Computed values

Pb3Sr2 [P4/mbm, no. 127] (relaxed using the r2SCAN functional) was studied in PBEsol + Boltzmann transport with a constant mean free path (remark: the same calculation in r2SCAN missed its lab check), where its ordinary weak-field Hall coefficient at 295 K (negative if electron-like) (field along a) equals 1.45 ×10⁻¹⁰ m³/C, its ordinary weak-field Hall coefficient at 295 K (negative if electron-like) (field along c) equals 10.6 ×10⁻¹⁰ m³/C and its ordinary weak-field Hall coefficient at 295 K (negative if electron-like) (averaged over directions) equals 4.51 ×10⁻¹⁰ m³/C.
Within r2SCAN with HSE06 band edges, a Ti_{Al} center in Al7N8Sc [Cm, no. 8] (ordered compound, not a random alloy, Wyckoff site 2a, 4 × N at d_avg = 1.91 Å) (remark: such peaks were too low in GaN; this method missed its lab check on levels) is found to have an emission peak if radiative (hole capture at charge 0) of 2.96 eV.
Within HSE06-D3(BJ)//r2SCAN+rVV10, the reaction Mo(CO)6 → Mo(CO)5* + CO at a full inhibitor layer of 2,2,6,6-tetramethyl-3,5-heptanedione (enol) (bound by Hthd + OH* → C11H19O2* + H2O; 1.4 per nm²), less one molecule per cell, on OH-terminated amorphous SiO2 (4.1 OH nm⁻²) (supercell area of 1.45 nm²) (remark: not checked against measurements; one patch of a glass that a learned potential made; the slab has a lower form) is found to have a reaction energy (from the separated reactants to the adsorbed products) of -0.08 eV and a reaction energy (from the separated reactants to the separated products) of 0.23 eV.
The reaction O-H* + MoO2Br2 → O-MoO2Br* + HBr on amorphous WO3 slab with a surface OH density of 4.1 per nm², modeling the native oxide on tungsten (surface cell area 1.46 nm², p = 10 Pa) was studied in transition-state theory on HSE06-D3(BJ)//r2SCAN+rVV10 (remark: r2SCAN+rVV10 missed its lab check on sticking probabilities; one patch of a glass that a learned potential made), where its log10 of the net rate per site in s⁻¹, ignoring competing reactions (150 °C) equals 1.3, its log10 of the net rate per site in s⁻¹, ignoring competing reactions (250 °C) equals 0.8, its log10 of the net rate per site in s⁻¹, ignoring competing reactions (350 °C) equals 0.5 and its log10 of the net rate per site in s⁻¹, ignoring competing reactions (450 °C) equals 0.3.
a stack of monoclinic HfO2(010) between Mo(110) electrodes (interface (1)) was studied in LAK (remark: one small model of the interface; the same calculation in HSE06 failed its lab check on electron barriers), where its hole barrier from the Fermi level to the oxide's VBM equals 3.54 eV.
Within HISS, a peroxide-type STH defect (q = +2) in a-InGaZnO (In/Ga/Zn = 1/4/1) (residing within a few Å of an O atom with states at the top of the valence band, original first shell: 1 Ga at 1.90 Å, 2 Zn at 1.91 and 1.98 Å) (remark: a learned potential made the glass; not checked against measurements, and a related check on crystals missed; one site in one model; includes a lasting rearrangement of the glass) is found to have a transition level below conduction band (+2/0) of 2.77 eV and a transition level above valence band (+2/0) of 1.30 eV.
the gas-phase dissociation Zr(NMe2)2(OH)2⁺ → Zr(NMe2)(OH)2⁺ + NMe2 was studied in ωB97M-V//ωB97X-D3(BJ) (remark: not checked against measurements), where its dissociation energy at 0 K equals 2.46 eV.
Within transition-state theory with Eckart tunneling on CCSD(T)//ωB97X-D3(BJ), the gas-phase ligand exchange SiH3N(CH3)2 + Al(CH3)3 → SiH3CH3 + Al(N(CH3)2)(CH3)2 (remark: not checked against measurements; overstated, as the saddle lies below the reactants) is found to have a log10 of the rate constant in cm³ molecule⁻¹ s⁻¹ (100 °C, high-pressure limit) of -18.4, a log10 of the rate constant in cm³ molecule⁻¹ s⁻¹ (200 °C, high-pressure limit) of -17.9, a log10 of the rate constant in cm³ molecule⁻¹ s⁻¹ (300 °C, high-pressure limit) of -17.6 and a log10 of the rate constant in cm³ molecule⁻¹ s⁻¹ (400 °C, high-pressure limit) of -17.3.
Within HSE06 on r2SCAN geometries, an O atom (bonded to 3 In; 3.37 Å from the defect) at an O vacancy (charge 0; the missing O was bonded to 3 In and 1 Ga; nearest metals Ga at 1.8 Å, In at 2.0 Å, In at 2.4 Å, In at 2.5 Å and Ga at 3.5 Å) in amorphous In-Ga-Zn oxide (In:Ga:Zn = 2:1:2) (remark: such values missed their lab check; a learned potential made the glass) is found to have a quadrupole coupling C_Q of ¹⁷O of 6.05 MHz.
Within optB88-vdW//rev-vdW-DF2, the surface reaction CH3NC(C)O_ads → CH3NCO_ads + C_ads over Ru(10-11) (remark: not checked against measurements) is found to have a reaction energy (each species adsorbed separately) of -0.62 eV.
B on C's site next to B on C's site in 4H-SiC [P63mc] (4H polytype, charge +1, spin 1/2, on the quasi-cubic site of C and the quasi-cubic site of C, about C1 symmetry, nucleus: Si with 3 C at 1.88 to 1.89 Å and 1 B at 1.95 Å, 3.46 Å from the atom with the most spin) was studied in HSE (remark: probably depends on the cell's size; the isotropic part lacks core polarization), where its isotropic ²⁹Si hyperfine coupling a equals 13.2 MHz and its axial ²⁹Si hyperfine coupling b (A∥ = a + 2b) equals -3.68 MHz.
W vacancy hopping in wolfram [Pm-3n, no. 223] (self-diffusion) was studied in RPBE on r2SCAN geometries (remark: not checked against measurements), where its migration barrier (in all three dimensions) equals 2.77 eV.
a freestanding ZrO2 membrane with (100) faces and 6 cation layers, derived from the centrosymmetric Pbcn polymorph (indexed using lattice parameters 5.0, 5.6 and 5.2 Å, applied biaxial strain of +3%, nothing adsorbed) was studied in HSE06 on r2SCAN+rVV10 geometries (remark: this method missed its lab check; the Pbcn crystal isn't quite a minimum; the k-mesh can miss a band edge), where its ionisation energy (from the bulk band edge, mean of both faces) equals 8.63 eV.
Within r2SCAN+rVV10, Ce-doped polar orthorhombic (Pca2_1) HfO2 with Ce on 12.5% of cation sites, the dopants filling adjacent cation planes normal to the polar phase's c axis in turn (Hf28Ce4O64 supercell, zero stress) (remark: not checked against measurements) is found to have a mean optical permittivity of 5.02.
Within LAK on r2SCAN geometries, an O atom (bonded to 2 In and 1 Ga; 3.17 Å from the defect) at interstitial H (charge -1; as a hydroxyl; nearest metals Ga at 2.5 Å, Ga at 2.5 Å, Zn at 2.6 Å, Zn at 3.0 Å and In at 3.3 Å) in amorphous form of InGaZnO4 (remark: such values missed their lab check; a learned potential made the glass; it may ionize in a larger cell; metals trap two of the electrons, and in HSE06 such forms are almost never as stable as charge +1; includes a lasting rearrangement of the glass) is found to have a quadrupole coupling C_Q of ¹⁷O of 5.23 MHz.
Within PBE0-D3(BJ), the gas-phase reaction TaCl4(OiPr) → TaCl4 + OiPr is found to have a Ta-O distance to the leaving ligand in the reactant of 1.809 Å, a total Wiberg-Mayer bond order to the leaving ligand of 1.23, a relaxed force constant of the bond that breaks of 481 N/m, a Bader charge on the leaving ligand in the reactant of -0.44 e and an electronic dissociation energy to unrelaxed fragments of 502 kJ/mol.
Within ωB97X-D3(BJ), gaseous TiFCl2 (name: dichlorofluorotitanium) is found to have a Ti-F distance of 1.759 Å, a Ti-Cl distance (center to ligand) of 2.201 Å, a Cl-Ti-Cl angle of 120 degrees and a Cl-Ti-F angle of 120 degrees.
Fe_{i} migration in nickel monosilicide [Pnma, no. 62] (c > a > b) was studied in optB86b-vdW on r2SCAN geometries, where its magnetic moment of Fe (in the lowest state) equals 0.0 μB.
Within ωB97M-V//ωB97X-D3(BJ), the gas-phase dissociative ionization e⁻ + Zr(MeCp)2(OMe) → Zr(MeCp)2 + OCH3⁺ (rearranged) + 2 e⁻ (remark: not checked against measurements) is found to have a thermochemical threshold energy at 0 K of 11.98 eV.
Within RPBE-D3//r2SCAN+rVV10, MeOH adsorbed on bare hexagonal La2O3(0001) (coverage 0.83 per nm², reacted: split into CH3O (on La) and H (on La and O), 1 O-H bond opened) (remark: other products may be lower) is found to have a reactive adsorption energy from the gas (negative if exothermic) of -0.49 eV.
Within ωB97M-V/SMD//B3LYP-D4, the aqueous-phase oxidation of SiH(SiH3)F-SiH3 (a model cluster for silicon) by HO2⁻ at the Si-Si bond (3 additional explicit water molecules, 1 M etchant, stepwise oxidation) (remark: this method missed its lab check; no saddle was found, so a constrained structure stands in for it) is found to have an electronic energy of the first transition state relative to the separated reactants (Si-O forms) of -33.8 kJ/mol.
Within transition-state theory on r2SCAN+rVV10, dicarbonyl(cyclopentadienyl)(ethyl)ruthenium adsorbed on OH-terminated amorphous Ta2O5 (4.7 OH nm⁻²) (surface cell area 1.27 nm², p = 10 Pa) (remark: not checked against measurements; one patch of a glass that a learned potential made; the slab has a lower form) is found to have a log10 of the equilibrium fractional coverage by the intact molecule, ignoring reactions (250 °C) of -4.1.
Within rev-vdW-DF2, an adlayer of Cp on Si-terminated ZrSi2(021) (axes c < a < b) (A = 1.53 nm²) (remark: at best metastable in rev-vdW-DF2; a forced packing, past saturation) is found to have a work function (6.6 per nm²) of 3.99 eV and a mean Bader charge per adsorbate (6.6 per nm²) of -0.63 e.
an O vacancy with added F near the interface of SiO2 on the polar faces of 4H-SiC (d = 0.9 Å into a-SiO2 from interface 1, 4H-SiC(0001) Si face / a-SiO2) was studied in HSE (remark: one site in one model; shallow levels aren't counted; the passivant doesn't stay bonded at the defect), where its stable charge with the Fermi level at the VBM of 4H-SiC equals 1 e and its stable charge with the Fermi level at the CBM of 4H-SiC equals -1 e.